{"formula": "rutile O2Sn", "case": "Bi_Sn defect, charge 0, spin 1/2, about D2h symmetry, nucleus: Sn with 6 O at 2.06 to 2.07 Å, 4.75 Å from the atom with the most spin, mean of 4 alike", "xc": "r2SCAN on HSE06 geometries", "remark": "the isotropic part lacks core polarization", "isotropic ¹¹⁹Sn hyperfine coupling constant A_iso [MHz]": -64.9, "axial component b of the tin-119 hyperfine tensor (A∥ = A_iso + 2b) [MHz]": -0.15}